- ordered In0.25Ga0.5Al0.25Sb (I-4, no. 82), under uniaxial strain of +3% in the [110] direction, other dimensions fixed: DFT (PBEsol) (remark: without LO-TO splitting) top zone-centre optical mode 287 cm^-1
- HgMn3STe3 (Amm2, no. 38): r2SCAN+rVV10 (remark: not the ground state) V/N 29.9 A^3/atom
- InGeBiS (P3m1, no. 156): HSE06+D3(BJ) calculated direct band gap 0.671 eV, hole effective mass (harmonic mean over directions) 0.216 m0
- B4N2AsP (Pm): HSEsol V/N 8.8 A^3/atom